Simulation summary

| Formula | Space group | Functional | Remark | ScAlO3–ScInO3 mixing energy (Pnma endmembers as reference) [meV/atom] |
|---|---|---|---|---|
| Sc2AlInO6 | P2_1/c | r²SCAN+D3(BJ) | doubtful: the cell and its end members may not have kept one structure | 21.81 |